| crystal | symmetry | case | method | remark | WF [eV] |
|---|---|---|---|---|---|
| Ag1 Au8 Zn6 | - | thin film exposing the (0001) face, about 11 Å thick (on the ordered crystal's own axes) | HISS | doubtful: the k-mesh, or the interpolation on it, may be too coarse | 4.68 |
| Al5 Ir4 Nb1 | P4/mmm | (110)-oriented surface, 8.4 Å film | optB88-vdW | - | 5.09 |
| Bi1 Cu2 Sc2 | P4/mbm | (101)-oriented surface, 10.0 Å film | LDA | - | 3.15 |
| Fe3 Mn1 Ni1 | R3m | (11-20)-oriented surface, 6.1 Å film | LDA | doubtful | 4.06 |
| Sr2Au2Al | Fdd2 | (100) surface, 5.4 Å film | HSEsol | - | 2.87 |
| Pd1 Sn2 Sr1 Zn1 | - | thin film exposing the (100) face, about 9 Å thick (on the ordered crystal's own axes), with Ni for the outermost Pd | GGA-PBEsol | - | 3.77 |
| Hf2 S3 Se3 Ta1 | - | vanadium-for-Ta substitution in a sheet, 14.3% V | GGA-PBEsol | doubtful | 5.05 |
| ordered ZrIn0.5Al0.5 | I4/mmm | (100)-oriented surface, 8.6 Å film | HSE | - | 3.86 |
| 1T-tantalum carbosulfide | P-3m1 | ultrathin sheet, 3 layers | HSE12 | doubtful | 5.62 |
| clinopyroxene CaFeGe2O6 | - | (001)-oriented surface, 7.8 Å film | GGA-PBEsol | - | 3.51 |
| RbSb | P21/c | (010) surface, 14.3 Å film | GGA-PBEsol | - | 2.98 |
| Ag4 Au4 Sn1 | I4/mmm | (110)-oriented surface, 12.6 Å film | HSE | doubtful | 4.50 |
| Mo4 Zr1 | - | thin film exposing the (100) face, about 7 Å thick ({210} on the underlying cubic axes), with Nb for the outermost Mo | HSE | - | 4.21 |
| Al2 Ir1 | P-62m | (10-10)-oriented surface, 6.1 Å film | r2SCAN+SOC | - | 4.67 |
| Ag2 Ga1 Ge1 Sr1 | I4mm | (100)-oriented surface, 6.7 Å film | PBEsol+D3(BJ) | - | 3.83 |
| Au2 In1 Zn2 | P4/mbm | (100)-oriented surface, 3.9 Å film | PBEsol+SOC | - | 4.39 |